Computed values

We ran transition-state theory on r2SCAN+rVV10 (no better than guessing on published processes) on the initial uptake of PCl3 with no inhibitor on bare Si0.5Ge0.5(100), with buckled dimers (p(2×2)) versus amorphous SiO2 with 4.1 OH per nm² (P_prec = 10 Pa) (remark: this method missed its lab check on sticking probabilities; first steps on ideal surfaces, not a film's selectivity; one patch of a glass that a learned potential made; the slab has a lower form; this approach missed its lab check on selectivity; uptake on bare SiGe may be too high) and found that its log10 of the uptake rate on bare SiGe over that on SiO2 (400 °C) is 10.3, its log10 of the uptake rate on bare SiGe over that on SiO2 (500 °C) is 9.4 and its log10 of the uptake rate on bare SiGe over that on SiO2 (600 °C) is 8.1.